{"formula": "PuSe2", "sg": "No. 129", "case": "(001) in-plane biaxial strain of +1.5%, no out-of-plane cell relaxation", "xc": "DFT (LDA)", "near-Fermi-level density of states (DOS, window half-width ≈ 0.2 eV) [states/eV per atom]": 2.361, "spin polarisation near the Fermi level [%]": 93.25, "largest atomic spin magnetic moment [Bohr magnetons]": 4.842}
{"formula": "Ba2Mn2Rh2As3P", "sg": "No. 5", "xc": "DFT (LDA)", "theoretical band gap [eV]": 0.00}
{"formula": "cubic pyrochlore Ca2Ta2O7", "case": "biaxial ε∥ = -1%, (001) plane", "xc": "hybrid DFT (HSE06)", "ρ [g cm⁻³]": 6.553, "mean NN distance [Å]": 2.043, "minimum first-shell distance around Ta [Å]": 1.960, "first-shell Ta bond distance (max.) [Å]": 1.970, "lattice strain Δd/d0 of the (001) planes [%]": 0.702}
{"formula": "Ta2SnS4Se2", "sg": "No. 156", "xc": "OFR2", "theoretical band gap [eV]": 0.00}
{"formula": "Hf2TiMoN2", "sg": "No. 38", "xc": "r²SCAN+SOC", "near-Fermi-level density of states (DOS, window half-width ≈ 0.2 eV) [states/eV per atom]": 0.477}
{"formula": "Cu2GeTe3", "sg": "No. 44", "case": "-0.5% [001] uniaxial strain", "xc": "DFT (PBEsol)", "near-Fermi-level density of states (DOS, window half-width ≈ 0.2 eV) [states/eV per atom]": 0.177, "energy difference ΔE with respect to the unstrained lattice [meV per atom]": 0.092, "applied uniaxial stress (σ > 0 for tension) [GPa]": -0.186}
{"formula": "Ga4AlP5", "sg": "No. 160", "case": "biaxial ε∥ = +2.4%, (0001) plane", "xc": "GFN1-xTB (tight binding)", "energy difference ΔE with respect to the unstrained lattice [meV per atom]": 11.43, "mean in-plane stress σ∥ (positive = tensile) [GPa]": 3.291}
{"formula": "Zr6CSn", "sg": "No. 148", "xc": "DFT (PBEsol)", "near-Fermi-level density of states (DOS, window half-width ≈ 0.2 eV) [states/eV per atom]": 0.965, "shear modulus (VRH average) [GPa]": 48.29, "Young's modulus E in the Hill approximation [GPa]": 126.5, "elastic stiffness coefficient c11 [GPa]": 170.7, "elastic stiffness coefficient c12 [GPa]": 70.06, "elastic stiffness coefficient c13 [GPa]": 80.82}